Computed values

formula, symmetry, theory, ΔE_f [eV/atom]
Ca2AgAu5Ga4, "Immm, orthorhombic", PBEsol, -0.46
CaMgIn, "P4/nmm, tetragonal", PBEsol, -0.35
ZrHfSe2Te2, P2/m, rev-vdW-DF2, -1.10
PdNiIn2, P4/mmm, PET-OMat-S (machine-learned potential), -0.29
AuCuGa2Te4, I-42m, WC, -0.21
Fe2AlGe, "P4/mmm, tetragonal", r2SCAN, 0.03
K3Ta2PO9, "P-3m1, trigonal", r2SCAN, -2.54
In3Al3PN5, "P3m1, trigonal", MACE-MPA-0 (machine-learned potential), -0.50
Hf4Zr, "I4/m, tetragonal", r2SCAN+D3(BJ)+SOC, 0.08
Sr2Cd2SiGe, "P4mm, tetragonal", WC, -0.42
Mo3Rh2Pt, "P4/mmm, tetragonal", OFR2, -0.23
BaCaCdAg, Amm2, r2SCAN+SOC, -0.27